Formula, Symmetry, System, Functional, Remark, Result
Sc5FeZn4, P4/mmm, "(110) surface, 4.6 Å film", HSE06 hybrid DFT, -, computed energy gap 0.00 eV
AsGeY2, -, "(010)-cut slab, thickness ≈ 11 Å, indices referred to the ordered cell", DFT (PBEsol), -, electron work function 3.98 eV
monoclinic HfK2O6Zr, "Cm, #8", -, DFT (PBEsol), doubtful: two programs disagree under PBEsol, computed energy gap 3.46 eV
Sc3In2Te6, C2/m, "(110) surface, 17.8 Å film", DFT (PBEsol), -, specific surface energy 0.43 J m⁻²
trigonal AsBaO6V, "P312, #149", "neutral interstitial arsenic (As_{i}), 27 atoms per supercell, pure elements as reference", DFT (PBEsol), -, E_form 2.14 eV
monoclinic CaK8Se9, "Cm, #8", middle pair, r2SCAN meta-GGA, -, a 15.25 Å; b-axis length 15.12 Å; c 10.69 Å; minimum distance between the two calcium atoms 4.396 Å
tetragonal CoFe4Ni15, "P4/mmm, #123", -, MS-B86bl, -, electronic DOS in a window of about ±0.4 eV centered on the Fermi energy 0.768 states/eV per atom; spin polarisation of the electronic states near the Fermi level -62.75 %; highest spin moment of any atom 3.065 μB
orthorhombic AgSn5, "Fmmm, #69", -, HSE06 hybrid DFT, -, electronic DOS in a window of about ±0.4 eV centered on the Fermi energy 0.393 states/eV per atom
monoclinic CSe5Y6, "C2/m, #12", "(010) surface plane, thickness t = 17.8 Å", PET-OMat-S (machine-learned potential), -, specific surface energy 0.64 J m⁻²
Ag7In2Ga2Sn, Cmmm, "Cd substituting for Ag (next to 8 Ag and 4 Sn), 1 in 14", r²SCAN+SOC, -, electronic DOS in a window of about ±0.4 eV centered on the Fermi energy 0.297 states/eV per atom
hexagonal Cu10Sn3, "P63/m, #176", "indium incorporated on the tin sublattice (In_{Sn}), substituted fraction x = 1/6", r2SCAN meta-GGA, -, a 7.258 Å; c 7.892 Å; average distance from the dopant site to its 13 nearest neighbors 2.766 Å; relative change in mean atomic volume -0.189 %
tetragonal CdClF2Tl, "P4mm, #99", "bromine incorporated on the chlorine sublattice (Br_{Cl}), x_Br = 16.7%", HSE06 hybrid DFT, -, computed largest E_g near the Fermi energy 3.464 eV; computed occupied-unoccupied gap 3.464 eV
orthorhombic ordered In0.5Ga0.5Se, "Pmma, #51", "lead incorporated on the indium sublattice (Pb_{In}), substituted fraction x = 1/8", r²SCAN+rVV10, doubtful, total spin magnetic moment of the cell 0.111 μB; highest spin moment of any atom 0.014 μB
triclinic ordered Cd0.25Zn0.75Te, "P1, #1", "mercury incorporated on the cadmium sublattice (Hg_{Cd}), substituted fraction x = 1/4", PET-OMat-S+D3(BJ) (machine-learned potential), -, energy of substitution 0.55 eV
Ga2Al2P3As, P3m1, "(11-20) surface, 7.8 Å film", r2SCAN meta-GGA, -, specific surface energy 0.80 J m⁻²
SeTeZr, -, "neutral tellurium monovacancy (V_{Te}) in a sheet, calculated in a cell of 48 atoms", r2SCAN meta-GGA, -, distance between the outermost atomic planes 3.489 Å; average outward relaxation of the first-neighbor shell around the defect 0.377 Å; largest displacement magnitude among host-lattice atoms 0.380 Å
cubic BiCu3O4, "Pm-3n, #223", "neutral interstitial hydrogen atom (H_{i}), calculated in a cell of 32 atoms", HSE06 hybrid DFT, -, electronic DOS in a window of about ±0.4 eV centered on the Fermi energy 0.262 states/eV per atom
monoclinic Fe3MnNi4, "P2/m, #10", "neutral antisite manganese on the nickel sublattice (Mn_{Ni}) (next to 8 Fe and 4 Ni), 32 atoms per supercell, pure elements as reference", r²SCAN+rVV10, -, E_form 0.72 eV
tetragonal Cu2GeMgSe4, "I-42m, #121", "(100) surface plane, thickness t = 11.4 Å", HISS, -, computed energy gap 1.80 eV
orthorhombic K2O4PTl, "Imm2, #44", -, SCAN+rVV10, doubtful, directional harmonic mean hole mass ⟨1/m_h*⟩⁻¹ 1.407 m_e
WCrB2, I41md, "(100) surface, 6.0 Å film", HSE06 hybrid DFT, -, electronic DOS in a window of about ±0.2 eV centered on the Fermi energy 0.333 states/eV per atom
Ta8Rh, I4/mmm, "(100) surface, 9.7 Å film", r²SCAN+SOC, -, electronic DOS in a window of about ±0.2 eV centered on the Fermi energy 0.941 states/eV per atom
cubic Ag5Sc, "F-43m, #216", -, DFT (PBEsol), -, electronic DOS in a window of about ±0.4 eV centered on the Fermi energy 0.557 states/eV per atom
rhombohedral Ge4Se2SnTe3, "R3m, #160", -, WC, -, computed occupied-unoccupied gap 0.096 eV